Calculated properties

| Formula | Space group | System | Method | Result | experiment |
|---|---|---|---|---|---|
| tetragonal CaMn2P2 | I4/mmm | (110)-layered antiferromagnetic order | DFT (PBEsol) | density ρ 4.905 g/cm3; mean distance to the closest neighbouring atom 2.376 angstrom | - |
| rhombohedral ordered In0.6Ga0.4P0.4As0.6 | R3m | - | DFT (r2SCAN) | density ρ 5.093 g/cm3; mean distance to the closest neighbouring atom 2.500 angstrom; cell length a 4.135 angstrom; unit-cell edge length c 50.90 angstrom; As-site bond length averaged over the 4 nearest neighbours 2.547 angstrom | - |
| tetragonal Rh5GaAs | P4/mmm | - | DFT (r2SCAN) | density ρ 10.71 g/cm3; mean distance to the closest neighbouring atom 2.518 angstrom; cell length a 4.009 angstrom; unit-cell edge length c 6.361 angstrom; mean first-shell distance ⟨R⟩ for the Rh site 2.698 angstrom | - |
| beta-hafnium metal | - | - | DFT (r2SCAN) | density ρ 13.37 g/cm3; mean distance to the closest neighbouring atom 3.065 angstrom; cell length a 3.539 angstrom; Hf-site bond length averaged over the 8 nearest neighbours 3.065 angstrom | density 12.61 g/cm³ (bcc, 2273 K), a = 3.61 Å (β, bcc, above 1995 C) |